DFT results

Compound & Space group & System & Theory & Lattice parameter along the a axis [angstrom] & Unit cell dimension c [angstrom] & Calculated density [g/cm³] & Mean NN distance [angstrom] & Shortest bond length from Rh to its first coordination sphere [angstrom] & Maximum distance from Rh to its first-shell neighbors [angstrom] \\
\hline
trigonal Ru$_{3}$RhCo$_{6}$ & P3m1, #156 & uniaxial strain ε = +3% along [1$\bar{1}$00] & PBEsol & 2.645 & 19.98 & 10.63 & 2.469 & 2.563 & 2.659 \\